DFT (PBE) predicts that GaAl2Sb3 in I-4m2 (+1% uniaxial strain along [001], other dimensions held) has a calculated band gap of 0.7 eV.
HSE03 predicts that SnGeSeTe in Pmc21 (-1% biaxial strain in the (100) plane) has a calculated band gap of 0.6 eV.
DFT (PBE) gives RuW2NbO8 in Cmmm (uniaxial strain ∥ [001]: +4.5%, transverse dimensions constant) a calculated band gap of 0.0 eV.
revTPSS predicts that ordered Ge0.2Si0.8C in P3m1 (same cell size and shape as HfSi4C5) has a calculated band gap of 1.5 eV.
RPBE predicts that B2 CoHf in Pm-3m has a calculated band gap of 0.0 eV.
HSE06@PBE predicts that ordered Ge0.5Si0.5O2 in Cmmm (under uniaxial strain of -2.4% in the [001] direction) has a calculated band gap of 5.3 eV.
rev-vdW-DF2 gives PbSiCSn in P3m1 (at p = 1 GPa) a calculated band gap of 0.0 eV.
GW (G0W0@PBEsol) gives Mg2SnGeO6 in R3 a calculated band gap of 4.0 eV.
HSEsol gives Sc2InN3 in P-3m1 a calculated band gap of 2.1 eV.
hybrid DFT (HSE06) predicts that Au4V2O7 in P-3m1 (on the lattice of Tl4V2O7) has a calculated band gap of 1.2 eV.
GW (G0W0@PBE) gives ordered Si0.5Ge0.5 in P3m1 a calculated band gap of 0.8 eV. In the lab, Si0.5Ge0.5 (alloy, amorphous) shows an optical gap of 1.45 eV (film, hydrogenated a-Si,Ge:H, about 50 at.% Ge, glow discharge, Tauc plot).
DFT-LDA gives Ta2S5 in Pbam (at 3 GPa) a calculated band gap of 0.4 eV.
DFT (r2SCAN) predicts that BaSnTi2O6 in Pmm2 has a calculated band gap of 1.6 eV.
GW (G0W0@PBE) gives ordered In0.5Al0.5N in P4/mmm a calculated band gap of 1.9 eV. Measurements on In0.5Al0.5N (alloy, wurtzite, P63mc) find an optical gap of 2.56 eV (film, sputtered on sapphire, degenerate n-type 10^20-10^21 cm-3, Burstein-Moss shifted).
PBE+D3(BJ) predicts that Bi2CuSn in C2/m (at p = 0.5 GPa) has a calculated band gap of 0.0 eV.
vdW-DF-cx gives Hf2S3Se in P3m1 a calculated band gap of 0.6 eV.
DFT (PBE) predicts that In2AuSb in F-43m has a calculated band gap of 0.0 eV.
PBE0@PBE predicts that Zr3Ge3N8 in R3 has a calculated band gap of 2.9 eV.
TPSS gives MgZnNF in P-6m2 (biaxial ε_∥ = -1%, (0001) plane) a calculated band gap of 0.0 eV.
hybrid DFT (HSE06) gives a 2D sheet of HfSnS2Se2 a calculated band gap of 0.2 eV.
hybrid DFT (HSE06) predicts that calcite-type InBO3 in R-3c has a calculated band gap of 4.7 eV. Experimentally, it has a band gap of 5.3 eV (calcite type, powder).
DFT-LDA predicts that Ta3Si in Pm-3n (same cell size and shape as V3Si) has a calculated band gap of 0.0 eV. Experiment gives unstrained Ta3Si (A15, Pm-3n) a band gap of 0 eV (a metal, no gap).
GW (G0W0@PBE) predicts that Zn2SnGeO6 in R3 (biaxial ε_∥ = -4.5%, (0001) plane) has a calculated band gap of 2.9 eV.
HSE06@PBE predicts that a sheet of GeSe (+0.8% uniaxial strain in its plane, at right angles to a shortest lattice vector) has a calculated band gap of 2.9 eV.
DFT (PBEsol) gives Na2Hf3Cl8 in R3m a calculated band gap of 0.3 eV.
PBE+D3 predicts that In2Al3As5 in C2 (-1.5% biaxial strain in the (001) plane) has a calculated band gap of 1.2 eV.
DFT (PBE) predicts that IrSb3 in Im-3 (remark: doubtful: the gap is so narrow that the bands may be crossed or inverted) has a calculated band gap of 0.0 eV.
RPBE predicts that SnC3O8 in P3m1 has a calculated band gap of 1.4 eV.
PW91 predicts that a 2D sheet of ZrSnS4 has a calculated band gap of 0.3 eV.
HSE06@PBE gives KNaGeAs2 in Ima2 (biaxial ε_∥ = -0.5%, (001) plane) a calculated band gap of 1.3 eV.
DFT (r2SCAN) predicts that ordered Sn0.25Si0.75O2 in Immm has a calculated band gap of 4.5 eV.
hybrid DFT (HSE06) predicts that a 2D sheet of Sb2S3 has a calculated band gap of 2.1 eV.